Calculated properties

| Formula | Space group | System | Method | Remark | γ_surf [J/m2] |
|---|---|---|---|---|---|
| (100)-oriented RbCl2 surface | I4/mmm | 6.7 Å slab | HISS | doubtful: it includes the strain energy of another functional's geometry | 0.3 |